DFT results

| crystal | space group | case | functional | result | measured |
|---|---|---|---|---|---|
| InBAs2 | P3m1 | - | GGA-PBE | ρ_calc 5.415 g/cm3; mean nearest-neighbour (NN) spacing 2.255 angstrom; lattice parameter along the a axis 3.829 angstrom; c 6.652 angstrom; mean B-site bond distance (CN = 4) 2.244 angstrom | - |
| SnSi9 | Imm2 | - | GGA-PBEsol | ρ_calc 2.904 g/cm3; mean nearest-neighbour (NN) spacing 2.370 angstrom; lattice parameter along the a axis 3.913 angstrom; b-axis length 19.59 angstrom; c 5.542 angstrom; mean Sn-site bond distance (CN = 4) 2.553 angstrom | - |
| Al3P2As | I-4m2 | - | GGA-PBE | ρ_calc 2.776 g/cm3; mean nearest-neighbour (NN) spacing 2.406 angstrom; lattice parameter along the a axis 3.948 angstrom; c 16.72 angstrom; mean Al-site bond distance (CN = 4) 2.417 angstrom | - |
| AgCuS (silver copper sulfide) | Cmcm | pressurized to 20 GPa | GGA-PBEsol | ρ_calc 8.594 g/cm3; mean nearest-neighbour (NN) spacing 2.412 angstrom; minimum distance from Cu to its nearest neighbors 2.266 angstrom; longest Cu–X distance (X = first-shell neighbor) 2.266 angstrom; relative change in volume ΔV/V_0 -25.39 % | AgCuS (stromeyerite, Cmcm) at ambient pressure: density = 6.33 g/cm³ (calculated from X-ray cell) |